Task: estimate the rev-vdW-DF2 result for a neutral titanium-site vacancy (V_Ti) (next to 1 N and 2 O) in Ti8N4O (P-4m2) (26-atom simulation cell).
Answer: electronic density of states near the Fermi level (within about 0.4 eV) 0.623 states/eV per atom

Task: estimate the PBEsol result for a neutral niobium-site vacancy (V_Nb) (next to 7 Mn, 6 Nb and 1 Ru) in Nb6Mn5Ru (Immm) (24-atom simulation cell).
Answer: electronic density of states near the Fermi level (within about 0.4 eV) 0.766 states/eV per atom

Q: What does GFN1-xTB (tight binding) give for ordered WMo2TiSe7.5S0.5 (P1)?
A: The electronic density of states near the Fermi level (within about 0.4 eV) is 0.459 states/eV per atom.

Q: What does rev-vdW-DF2 give for Sn3Ge3Si (Cm)?
A: The electronic density of states near the Fermi level (within about 0.4 eV) is 0.081 states/eV per atom.

Q: What does PBEsol give for a gallium-for-gold substitution (Ga_Au) (12-fold site) in Au5SiSb (P4/mmm) (1/20 substitution)?
A: The electronic density of states near the Fermi level (within about 0.4 eV) is 0.300 states/eV per atom.

Task: estimate the HSE06 result for a molybdenum-for-zirconium substitution (Mo_Zr) in Sc2ZrS3 (P6_3/mmc) (1/6 substitution).
Answer: electronic density of states near the Fermi level (within about 0.4 eV) 0.349 states/eV per atom

Q: What does r2SCAN give for Te substituting for S (next to 3 Hf) in HfTaS2Se2 (P3m1) (1 in 8)?
A: The electronic density of states near the Fermi level (within about 0.4 eV) is 0.342 states/eV per atom.

Task: estimate the HSE12 result for LaNi4Si (Cmmm).
Answer: electronic density of states near the Fermi level (within about 0.4 eV) 0.376 states/eV per atom